DFT results

At the PBE+D3(BJ) level, Ga2Cu9Au (space group P3m1) (biaxially strained by -0.8% in the (0001) plane) (remark: doubtful) shows a D(E) averaged from about 0.4 eV below to about 0.4 eV above EF of 0.322 states/eV per atom.
At the GGA-PBE level, SnZrGe2O8 (space group Cmmm) shows a direction-averaged hole mass mh (harmonic mean) of 1.691 m0.
At the PET-OMat-S (machine-learned potential) level, Pd2CaAs2 (space group I4/mmm) (biaxially strained by -4.5% in the (001) plane) shows a volume per atom of 18.7 A^3/atom.
At the r2SCAN meta-GGA level, ordered Ba0.5Sr0.5ZrO3 (space group P4/mmm) (under 2 GPa pressure) shows a computed minimum vertical band gap of 4.059 eV.